Simulation summary

NaSCN (space group Pnma); DFT (r2SCAN); phonon contribution to the Helmholtz free energy (T = 50 K) 77 meV/atom; phonon contribution to the Helmholtz free energy (T = 100 K) 73 meV/atom; phonon contribution to the Helmholtz free energy (T = 200 K) 58 meV/atom; phonon contribution to the Helmholtz free energy (T = 298 K) 34 meV/atom; phonon contribution to the Helmholtz free energy (T = 600 K) -76 meV/atom; phonon contribution to the Helmholtz free energy (T = 1000 K) -274 meV/atom
Ta3B4 (space group Immm); DFT (r2SCAN); phonon contribution to the Helmholtz free energy (T = 50 K) 77 meV/atom; phonon contribution to the Helmholtz free energy (T = 100 K) 76 meV/atom; phonon contribution to the Helmholtz free energy (T = 200 K) 68 meV/atom; phonon contribution to the Helmholtz free energy (T = 298 K) 54 meV/atom; phonon contribution to the Helmholtz free energy (T = 600 K) -23 meV/atom; phonon contribution to the Helmholtz free energy (T = 1000 K) -179 meV/atom
MgPdF6 (space group R-3); DFT (r2SCAN); phonon contribution to the Helmholtz free energy (T = 50 K) 60 meV/atom; phonon contribution to the Helmholtz free energy (T = 100 K) 59 meV/atom; phonon contribution to the Helmholtz free energy (T = 200 K) 49 meV/atom; phonon contribution to the Helmholtz free energy (T = 298 K) 31 meV/atom; phonon contribution to the Helmholtz free energy (T = 600 K) -61 meV/atom; phonon contribution to the Helmholtz free energy (T = 1000 K) -239 meV/atom
AgNiAuO4 (space group Imma); r2SCAN+U; phonon contribution to the Helmholtz free energy (T = 50 K) 56 meV/atom; phonon contribution to the Helmholtz free energy (T = 100 K) 54 meV/atom; phonon contribution to the Helmholtz free energy (T = 200 K) 42 meV/atom; phonon contribution to the Helmholtz free energy (T = 298 K) 22 meV/atom; phonon contribution to the Helmholtz free energy (T = 600 K) -77 meV/atom; phonon contribution to the Helmholtz free energy (T = 1000 K) -266 meV/atom
Rb2Hg2PdCl8 (space group C2/m); r2SCAN+rVV10; phonon contribution to the Helmholtz free energy (T = 50 K) 24 meV/atom; phonon contribution to the Helmholtz free energy (T = 100 K) 16 meV/atom; phonon contribution to the Helmholtz free energy (T = 200 K) -12 meV/atom; phonon contribution to the Helmholtz free energy (T = 298 K) -51 meV/atom; phonon contribution to the Helmholtz free energy (T = 600 K) -214 meV/atom; phonon contribution to the Helmholtz free energy (T = 1000 K) -491 meV/atom
Sm2MnGa6 (space group Fm-3m); DFT (r2SCAN); phonon contribution to the Helmholtz free energy (T = 50 K) 27 meV/atom; phonon contribution to the Helmholtz free energy (T = 100 K) 23 meV/atom; phonon contribution to the Helmholtz free energy (T = 200 K) 2 meV/atom; phonon contribution to the Helmholtz free energy (T = 298 K) -30 meV/atom; phonon contribution to the Helmholtz free energy (T = 600 K) -172 meV/atom; phonon contribution to the Helmholtz free energy (T = 1000 K) -420 meV/atom
GdBiO4 (space group P2_1/c); DFT (r2SCAN); phonon contribution to the Helmholtz free energy (T = 50 K) 58 meV/atom; phonon contribution to the Helmholtz free energy (T = 100 K) 56 meV/atom; phonon contribution to the Helmholtz free energy (T = 200 K) 44 meV/atom; phonon contribution to the Helmholtz free energy (T = 298 K) 25 meV/atom; phonon contribution to the Helmholtz free energy (T = 600 K) -73 meV/atom; phonon contribution to the Helmholtz free energy (T = 1000 K) -258 meV/atom
MgBeS2 (space group Cm); DFT (r2SCAN); phonon contribution to the Helmholtz free energy (T = 50 K) 58 meV/atom; phonon contribution to the Helmholtz free energy (T = 100 K) 57 meV/atom; phonon contribution to the Helmholtz free energy (T = 200 K) 48 meV/atom; phonon contribution to the Helmholtz free energy (T = 298 K) 31 meV/atom; phonon contribution to the Helmholtz free energy (T = 600 K) -59 meV/atom; phonon contribution to the Helmholtz free energy (T = 1000 K) -236 meV/atom
Ba2Y2CuPtO8 (space group Pnma); DFT (r2SCAN); phonon contribution to the Helmholtz free energy (T = 50 K) 54 meV/atom; phonon contribution to the Helmholtz free energy (T = 100 K) 52 meV/atom; phonon contribution to the Helmholtz free energy (T = 200 K) 40 meV/atom; phonon contribution to the Helmholtz free energy (T = 298 K) 19 meV/atom; phonon contribution to the Helmholtz free energy (T = 600 K) -81 meV/atom; phonon contribution to the Helmholtz free energy (T = 1000 K) -272 meV/atom
LaGaOS2 (space group Pca2_1); DFT (r2SCAN); phonon contribution to the Helmholtz free energy (T = 50 K) 43 meV/atom; phonon contribution to the Helmholtz free energy (T = 100 K) 40 meV/atom; phonon contribution to the Helmholtz free energy (T = 200 K) 26 meV/atom; phonon contribution to the Helmholtz free energy (T = 298 K) 1 meV/atom; phonon contribution to the Helmholtz free energy (T = 600 K) -114 meV/atom; phonon contribution to the Helmholtz free energy (T = 1000 K) -324 meV/atom
La3Ta2N6 (space group I4/mmm); DFT (r2SCAN); phonon contribution to the Helmholtz free energy (T = 50 K) 56 meV/atom; phonon contribution to the Helmholtz free energy (T = 100 K) 53 meV/atom; phonon contribution to the Helmholtz free energy (T = 200 K) 40 meV/atom; phonon contribution to the Helmholtz free energy (T = 298 K) 19 meV/atom; phonon contribution to the Helmholtz free energy (T = 600 K) -85 meV/atom; phonon contribution to the Helmholtz free energy (T = 1000 K) -279 meV/atom
GdRuO4 (space group P-1); DFT (r2SCAN); phonon contribution to the Helmholtz free energy (T = 50 K) 64 meV/atom; phonon contribution to the Helmholtz free energy (T = 100 K) 62 meV/atom; phonon contribution to the Helmholtz free energy (T = 200 K) 53 meV/atom; phonon contribution to the Helmholtz free energy (T = 298 K) 36 meV/atom; phonon contribution to the Helmholtz free energy (T = 600 K) -52 meV/atom; phonon contribution to the Helmholtz free energy (T = 1000 K) -226 meV/atom
Ag2AlBSe4 (space group I-4); DFT (r2SCAN); phonon contribution to the Helmholtz free energy (T = 50 K) 36 meV/atom; phonon contribution to the Helmholtz free energy (T = 100 K) 31 meV/atom; phonon contribution to the Helmholtz free energy (T = 200 K) 9 meV/atom; phonon contribution to the Helmholtz free energy (T = 298 K) -22 meV/atom; phonon contribution to the Helmholtz free energy (T = 600 K) -161 meV/atom; phonon contribution to the Helmholtz free energy (T = 1000 K) -403 meV/atom
copper(II) tetrachlorogallate (space group P2_1/c); r2SCAN+rVV10; phonon contribution to the Helmholtz free energy (T = 50 K) 32 meV/atom; phonon contribution to the Helmholtz free energy (T = 100 K) 26 meV/atom; phonon contribution to the Helmholtz free energy (T = 200 K) 4 meV/atom; phonon contribution to the Helmholtz free energy (T = 298 K) -29 meV/atom; phonon contribution to the Helmholtz free energy (T = 600 K) -172 meV/atom; phonon contribution to the Helmholtz free energy (T = 1000 K) -421 meV/atom
CaMgSn (space group P-62m); DFT (r2SCAN); phonon contribution to the Helmholtz free energy (T = 50 K) 28 meV/atom; phonon contribution to the Helmholtz free energy (T = 100 K) 24 meV/atom; phonon contribution to the Helmholtz free energy (T = 200 K) 3 meV/atom; phonon contribution to the Helmholtz free energy (T = 298 K) -28 meV/atom; phonon contribution to the Helmholtz free energy (T = 600 K) -168 meV/atom; phonon contribution to the Helmholtz free energy (T = 1000 K) -414 meV/atom
Y2Co(SO4)2(TeO3)2 (space group P-1); r2SCAN+U; phonon contribution to the Helmholtz free energy (T = 50 K) 79 meV/atom; phonon contribution to the Helmholtz free energy (T = 100 K) 77 meV/atom; phonon contribution to the Helmholtz free energy (T = 200 K) 68 meV/atom; phonon contribution to the Helmholtz free energy (T = 298 K) 51 meV/atom; phonon contribution to the Helmholtz free energy (T = 600 K) -34 meV/atom; phonon contribution to the Helmholtz free energy (T = 1000 K) -200 meV/atom